PbSbSc2 [Cmcm] was studied in DFT (PBEsol) (remark: without LO-TO splitting), where its highest optical phonon frequency at Γ equals 229 cm-1.